Simulation summary

trigonal Mo<sub>2</sub>V<sub>2</sub>S<sub>7</sub>Te (P3m1), neutral S monovacancy (v<sub>S</sub>) (site 6 of 7), 36-site supercell, all Δμ = 0 relative to the elemental phases by HSE06+D3(BJ) (remark: doubtful: it includes the strain energy of another functional's geometry) -> formation enthalpy 1.91 eV
La2VPt3Si4 (P-4m2), neutral Si-on-Pt antisite (5-fold site), 30-atom cell, from the pure elements by MACE-MPA-0 (machine-learned potential) -> formation enthalpy 1.76 eV
monoclinic RbBeI<sub>3</sub> (C2/m), neutral I monovacancy (V<sub>I</sub>) (3-fold site), 30-site supercell, all Δμ = 0 relative to the elemental phases by r2SCAN -> formation enthalpy 3.01 eV
monoclinic Ca<sub>2</sub>GeS<sub>4</sub> (P2<sub>1</sub>), neutral S monovacancy (V<sub>S</sub>) (site 1 of 4), 28-site supercell, all Δμ = 0 relative to the elemental phases by PET-OMat-S (machine-learned potential) -> formation enthalpy 1.71 eV
trigonal MgCd<sub>5</sub>S<sub>4</sub>Te<sub>2</sub> (P3m1), neutral S monovacancy (V<sub>S</sub>) (site 2 of 4), 36-site supercell, all Δμ = 0 relative to the elemental phases by PBEsol -> formation enthalpy 2.96 eV
trigonal Hf<sub>2</sub>Ti<sub>3</sub>Nb<sub>3</sub>C<sub>4</sub> (P3m1), neutral Hf on the Nb site (Hf<sub>Nb</sub>) (site 1 of 3), 48-site supercell, all Δμ = 0 relative to the elemental phases by HSE06 (remark: doubtful: it includes the strain energy of another functional's geometry) -> formation enthalpy -0.19 eV
trigonal TiSi<sub>3</sub>O<sub>8</sub> (P3), neutral native Si interstitial (Si<sub>i</sub>), 36-site supercell, all Δμ = 0 relative to the elemental phases by PBEsol -> formation enthalpy 3.17 eV
HgZn2S2Se (R3m), neutral S vacancy (next to 1 Hg and 3 Zn), 24-atom cell, from the pure elements by r2SCAN -> formation enthalpy 2.25 eV
monoclinic W3ReS2Se6 (#6), neutral W monovacancy (V_W) (site 1 of 3), vs. pure elements, 24 atoms/cell by optB88-vdW (remark: doubtful: it includes the strain energy of another functional's geometry) -> formation enthalpy 4.47 eV
monoclinic W<sub>2</sub>Mo<sub>3</sub>S<sub>6</sub>Se<sub>4</sub> (Cm), neutral W monovacancy (V<sub>W</sub>) (next to 3 S and 3 Se), 30-site supercell, all Δμ = 0 relative to the elemental phases by HSE06+D3(BJ) (remark: doubtful: it includes the strain energy of another functional's geometry) -> formation enthalpy 6.74 eV
tetragonal YAsTe (P4/nmm), neutral As on the Te site (As<sub>Te</sub>), 48-site supercell, all Δμ = 0 relative to the elemental phases by MS-PBEl (remark: doubtful: it includes the strain energy of another functional's geometry) -> formation enthalpy 1.21 eV
orthorhombic CaCu<sub>2</sub>In (Pmma), neutral interstitial O (O<sub>i</sub>), 32-site supercell, all Δμ = 0 relative to the elemental phases by HSE06 (remark: doubtful: it includes the strain energy of another functional's geometry) -> formation enthalpy -2.86 eV
AgNi2IO6 (R3), neutral Ni-on-Ag antisite, 40-atom cell, from the pure elements by MS0 (remark: doubtful: it includes the strain energy of another functional's geometry) -> formation enthalpy -2.50 eV
monoclinic Ba<sub>2</sub>SiSe<sub>5</sub> (Cm), neutral Si monovacancy (V<sub>Si</sub>), 32-site supercell, all Δμ = 0 relative to the elemental phases by HSE06 (remark: doubtful: the cell, or its vacuum, may be too small for this result) -> formation enthalpy 3.52 eV
trigonal Cd<sub>7</sub>HgS<sub>2</sub>Se<sub>6</sub> (P3m1), neutral Cd monovacancy (V<sub>Cd</sub>) (site 2 of 3), 32-site supercell, all Δμ = 0 relative to the elemental phases by r2SCAN+D3(BJ) (remark: doubtful: it includes the strain energy of another functional's geometry) -> formation enthalpy 3.98 eV
rhombohedral Al<sub>4</sub>Hf<sub>2</sub>ZrC<sub>6</sub> (R-3m), neutral Zr on the Hf site (Zr<sub>Hf</sub>), 52-site supercell, all Δμ = 0 relative to the elemental phases by PET-OMAD-S (machine-learned potential) -> formation enthalpy 0.13 eV
trigonal Mo<sub>4</sub>S<sub>7</sub>Se (P3m1), neutral S monovacancy (V<sub>S</sub>) (site 5 of 7), 36-site supercell, all Δμ = 0 relative to the elemental phases by r2SCAN+D3(BJ) -> formation enthalpy 3.35 eV
Ag11CuSn3Sb (Pmm2), neutral Ag vacancy (site 2 of 6), 32-atom cell, from the pure elements by PBEsol -> formation enthalpy 0.28 eV
triclinic Nb<sub>3</sub>Te<sub>5</sub> (P1), neutral Te monovacancy (V<sub>Te</sub>) (site 7 of 10), Te-rich limit, 32-atom supercell by PBEsol -> formation enthalpy 2.91 eV
InGa6AsSb6 (P1), neutral As interstitial, 42-atom cell, from the pure elements by PBEsol -> formation enthalpy 1.75 eV
orthorhombic SrSb<sub>2</sub>Se<sub>4</sub> (Fdd2), neutral Sr monovacancy (V<sub>Sr</sub>), 28-site supercell, all Δμ = 0 relative to the elemental phases by r2SCAN+D3(BJ)-ATM (remark: doubtful) -> formation enthalpy 5.48 eV
TaNb3O10 (P1), neutral O vacancy (site 10 of 10), 28-atom cell, from the pure elements by r2SCAN+rVV10 -> formation enthalpy 5.76 eV
rhombohedral RuNbO<sub>4</sub> (R-3m), neutral Nb monovacancy (V<sub>Nb</sub>), 24-site supercell, all Δμ = 0 relative to the elemental phases by r2SCAN -> formation enthalpy 4.43 eV
Sr2Zn3O5 (Immm), neutral Zn vacancy (4-fold site), 50-atom cell, from the pure elements by r2SCAN+D3(BJ)-ATM -> formation enthalpy 3.40 eV